Simulation summary

Q: What does PBEsol on rescaled r2SCAN geometries give for cleavage through a sheet of Be on Al sites in the (10-10) plane of AlN (P63mc) (wurtzite structure, 1.62 Be per nm² or 1 per 4 primitive cells of the plane, neutral cell, cut between atomic planes 1.79 Å apart, with Al and N outermost on both sides) (remark: not checked against measurements)?
A: The W_sep(with Be) − W_sep(pure) per Be atom for rigid cleavage is -0.70 eV, the σ_max of the rigid traction–separation curve (estimated at the r²SCAN peak position) is 41.3 GPa and the relative change in peak traction compared with the pure crystal, estimated at the r2SCAN peak opening is -2.0 %.

Q: What does DFT-PBEsol give for (0001) cleavage through a layer of substitutional Be on Co sites in Co (P63/mmc, No. 194) (4.78 Be per nm² or 1 per 4 primitive cells of the plane, neutral cell, cut between atomic planes 1.98 Å apart) (remark: not checked against measurements)?
A: The W_sep(with Be) − W_sep(pure) per Be atom for rigid cleavage is -0.17 eV, the peak tensile stress in unrelaxed cleavage is 35.5 GPa and the relative change in peak traction with respect to the pure crystal is -2.1 %.